A chemically disordered alloy of ZnxPt1−xO (x = 0.938) [P63mc] was studied in r2SCAN (remark: The cell didn't keep the structure that is given, since its atoms moved up to 1.2 Å from their sites, so its values are those of a distorted form), where its average Zn–O bond length equals 1.98 angstrom and its average Pt–O bond length equals 2.11 angstrom.

A chemically disordered alloy of (GaxY1−x)2Se3 (x = 0.75) [Cc] was studied in r2SCAN (remark: The cell didn't keep the structure that is given, since its atoms moved up to 1.9 Å from their sites, so its values are those of a distorted form), where its average Ga–Se bond length equals 2.43 angstrom and its average Y–Se bond length equals 2.81 angstrom.

A chemically disordered alloy of LaCuxGa1−xO3 (x = 0.375) [R-3c] was studied in r2SCAN (remark: The cell didn't keep the structure that is given, since the atoms of one kind of site moved 0.19 Å together, so its values are those of a distorted form), where its average Cu–O bond length equals 1.98 angstrom and its average Ga–O bond length equals 1.97 angstrom.

A chemically disordered alloy of Au1−xFex (x = 0.5) [Im-3m] was studied in r2SCAN (remark: The cell didn't keep the structure that is given, since it was strained by 21%, so its values are those of a distorted form), where its bond length ⟨Au–Au⟩ equals 2.85 angstrom, its average Au–Fe bond length equals 2.79 angstrom and its bond length ⟨Fe–Fe⟩ equals 2.72 angstrom.

Within r2SCAN, a chemically disordered alloy of GaxMo1−xAs (x = 0.633) [F-43m] (remark: The cell didn't keep the structure that is given, since its atoms moved up to 1.0 Å from their sites, so its values are those of a distorted form) is found to have an average Ga–As bond length of 2.47 angstrom and an average Mo–As bond length of 2.54 angstrom.

A chemically disordered alloy of ZnxPt1−xO (x = 0.625) [P63mc] was studied in r2SCAN (remark: The cell didn't keep the structure that is given, since its atoms moved up to 1.5 Å from their sites, the atoms of one kind of site moved 0.52 Å together and it was strained by 6%, so its values are those of a distorted form), where its average Zn–O bond length equals 2.06 angstrom and its average Pt–O bond length equals 2.25 angstrom.

A chemically disordered alloy of (CuxP1−x)2O (x = 0.625) [Pn-3m] was studied in r2SCAN (remark: The cell didn't keep the structure that is given, since its atoms moved up to 3.6 Å from their sites and it was strained by 7%, so its values are those of a distorted form), where its average Cu–O bond length equals 2.41 angstrom and its average P–O bond length equals 2.62 angstrom.

A chemically disordered alloy of LuBiSn2O7 [Fd-3m] was studied in r2SCAN (remark: The cell didn't keep the structure that is given, since the atoms of one kind of site moved 0.22 Å together, so its values are those of a distorted form), where its average Lu–O bond length equals 2.44 angstrom and its average Bi–O bond length equals 2.54 angstrom.

Within r2SCAN, a chemically disordered alloy of Ti1−xRex (x = 0.75) [P63/mmc] (remark: The cell didn't keep the structure that is given, since the atoms of one kind of site moved 0.42 Å together, its atoms lie 0.39 Å (rms) from their sites and it was strained by 11%, so its values are those of a distorted form) is found to have a bond length ⟨Ti–Ti⟩ of 2.87 angstrom, an average Ti–Re bond length of 2.81 angstrom and a bond length ⟨Re–Re⟩ of 2.83 angstrom.

Within r²SCAN+rVV10, a chemically disordered alloy of CdxRh1−xSe (x = 0.625) [P63mc] (remark: The cell didn't keep the structure that is given, since its atoms moved up to 0.9 Å from their sites, so its values are those of a distorted form) is found to have an average Cd–Se bond length of 2.65 angstrom and an average Rh–Se bond length of 2.42 angstrom.

Within r²SCAN+U, a chemically disordered alloy of NixGe1−xO (x = 0.75) [Fm-3m] (remark: The cell didn't keep the structure that is given, since its atoms moved up to 1.4 Å from their sites and it was strained by 12%, so its values are those of a distorted form) is found to have an average Ni–O bond length of 2.23 angstrom and an average Ge–O bond length of 2.53 angstrom.

A random alloy of Te0.933O0.067 [P3121] was studied in r²SCAN+rVV10 (remark: The cell didn't keep the structure that is given, since its atoms moved up to 0.9 Å from their sites, so its values are those of a distorted form), where its bond length ⟨Te–Te⟩ equals 2.85 angstrom and its average Te–O bond length equals 2.04 angstrom.

Within r²SCAN+U, a chemically disordered alloy of VxTi1−xO2 (x = 0.875) [Pmma] (remark: The cell didn't keep the structure that is given, since the atoms of one kind of site moved 0.17 Å together, so its values are those of a distorted form) is found to have an average V–O bond length of 1.94 angstrom and an average Ti–O bond length of 1.96 angstrom.

Within r2SCAN, a chemically disordered alloy of Lu2Ti1.8Sn0.2O7 [Fd-3m] (remark: The cell didn't keep the structure that is given, since the atoms of one kind of site moved 0.20 Å together, so its values are those of a distorted form) is found to have an average Ti–O bond length of 1.95 angstrom and an average Sn–O bond length of 2.04 angstrom.